Calculated properties

| Formula | System | Method | Remark | Result |
|---|---|---|---|---|
| a-InZnO (In:Zn = 5:1) | O atom (bonded to 3 In; 3.42 Å from the defect) at interstitial H (charge +1; as a hydroxyl; nearest metals In at 2.6 Å, In at 2.7 Å, In at 2.8 Å, In at 2.9 Å and In at 3.1 Å) | r2SCAN | such values missed their lab check; a learned potential made the glass | ¹⁷O C_Q 6.09 MHz; asymmetry parameter of the nuclear quadrupole interaction 0.28 |
| amorphous In-Ga-Zn oxide (In:Ga:Zn = 1:3:6) | O atom (bonded to 2 Ga and 1 Zn; 1.64 Å from the defect) at interstitial H (charge +1; as a hydroxyl; nearest metals Zn at 2.3 Å, Zn at 2.4 Å, Ga at 2.5 Å, Zn at 2.6 Å and Ga at 2.7 Å) | LAK on r2SCAN geometries | such values missed their lab check; a learned potential made the glass | ¹⁷O C_Q 4.16 MHz |